Computed values

amorphous InGaZnO4 of low density (4.75 g/cm³), O atom (bonded to 2 Ga and 2 Zn; to 2 Ga and 1 Zn without the defect; 2.53 Å from the defect) at interstitial H (charge -1; as H on metal; nearest metals Ga at 1.7 Å, In at 2.0 Å, In at 2.4 Å, In at 3.2 Å and Ga at 3.4 Å) by DFT-r2SCAN (remark: not checked against measurements; a learned potential made the glass; usually not the lowest form at this charge; without the cell's charged background, about 0.2 eV higher per unit of positive charge; with the core hole its sign may differ) → initial-state O 1s binding energy relative to the average for oxygen in the defect-free film -0.10 eV, change in the atom's initial-state O 1s binding energy on introducing the defect -0.27 eV
Cu_6/SiO2(101) (α-cristobalite, 4.9 Si-CH3 nm⁻²), lowest flat-lying form by r2SCAN+rVV10 (remark: a lower flat form between the capping groups may have been missed) → shortest Cu-Cu distance in the cluster 2.30 Å, shortest bond length to surface H 1.99 Å, overall charge state of the cluster from Bader charge analysis 0.08 e, Hirshfeld-partitioned net spin moment on the supported cluster 0.0 μ_B, E_adh (vs. isolated cluster at its as-adsorbed geometry, positive if bound) 0.74 eV